Simulation summary

HSE06 ΔSCF on r2SCAN+rVV10 geometries run on fluorinated m-HfO₂(1̄11) slab with 18.3 F atoms per nm² of surface, surface F atom (bonded to 2 Hf; 3.1 Å below the adsorbate-free surface's top heavy atom) beside intact adsorbed SiMe3(OMe), at a coverage of 0.76/nm² (remark: its lab check passed, but had no case like this; the surface is metastable, as it has a lower form; a bond of the surface opens) finished: core-level F 1s binding energy (from the vacuum level of the adsorbate-free surface, calibrated to one measured line) = 693.44 eV
PBEsol ΔSCF on r2SCAN+rVV10 geometries run on AlN(0001), with three F for every four top Al atoms, F atom (bonded to H, and to Al of the surface) of intact adsorbed HF, coverage 1.00 per nm² (remark: its lab check passed, but had no case like this; the slab has an unscreened polarization field; partly dissociated, with a bond stretched by over 18%; the slab's own field lowers the top's lines by roughly 0.55 eV against the substrate's; a bond of the surface opens) finished: core-level F 1s binding energy (from the vacuum level of the adsorbate-free surface, calibrated to one measured line) = 692.90 eV
HSE06 ΔSCF on r2SCAN+rVV10 geometries run on bare w-ZnO(101̄0), F atom (in F5W; bonded to W; F-W 1.87 Å) of the adsorbed product of the step WF6 → WF5* + F*, at a coverage of 0.75/nm² (remark: its lab check passed, but had no case like this; the product may have lower forms; less sure, as electrons probably drifted into a level that the hole pulls down) finished: core-level F 1s binding energy (from the vacuum level of the adsorbate-free surface, calibrated to one measured line) = 690.45 eV